DFT results

Crystal; Space group; Functional; Remark; Result
aluminum arsenide (110)/Bi₂MoO₆ (100) heterojunction; -; r2SCAN+rVV10 with HSE06 band edges; -; "valence offset (film less substrate) 2.57 eV; conduction offset (film less substrate) 1.51 eV"
Re(0001) on W2C(111) (ζ-Fe2N structure); -; r2SCAN+rVV10; -; "work of separation 4.14 J/m²; work of adhesion (at most twice the metal's surface energy) 4.14 J/m²; contact angle 73.0 degrees; spacing 1.68 Å"
cadmium telluride (001) covered by Hf₃Si₂; -; r2SCAN with HSE06 band edges; "this method failed a lab check: a barrier's change between two contacts on one III–V crystal; this method failed a lab check: a barrier's change between two nitrides or other such compounds on Si or Ge"; "electron barrier 0.488 eV; hole barrier 0.755 eV"
In₂AlN₃; Cmc2₁; r²SCAN; -; energy of formation -0.6 eV per atom
Ga₂AsP (100) [zincblende (110)]/tin(IV) fluoride (001) heterojunction; -; r2SCAN+rVV10 with HSE06 band edges; -; "valence offset (film less substrate) 5.43 eV; conduction offset (film less substrate) 1.64 eV"
F-43m GaAs(111)A on P-3m1 La2O3(0001), fit 2; -; r2SCAN+rVV10; -; "work of separation 1.24 J/m²; shortest distance across 2.01 Å; interface dipole 1.40 eV"
Hf₃SnO₈; P2; r²SCAN; -; "shear modulus 82 GPa; Young's modulus 216 GPa"
LaBN₂; P1̄; r2SCAN+rVV10; -; "smallest cell that fits Si(001) within 2% 207 Å²; strain at the best simple match to Si(001) 15.8 %"
lead fluoride (110) on strontium fluoride (110), fit 2; -; r2SCAN+rVV10; -; "work of separation 1.16 J/m²; shortest distance across 2.50 Å; interface dipole 0.922 eV"
R-3m SrSn2As2(0001) on Pm-3m Ti3AlN(111); -; r2SCAN+rVV10; -; "work of separation 2.31 J/m²; shortest distance across 2.53 Å; contact potential -0.724 eV"
gallium phosphide (001) covered by nickel disilicide; -; r²SCAN; -; interface energy 0.370 J/m²
copper indium sulfide (110)/cadmium telluride (110) heterojunction; -; r2SCAN+rVV10 with HSE06 band edges; -; "valence offset (film less substrate) 0.139 eV; conduction offset (film less substrate) 0.0361 eV"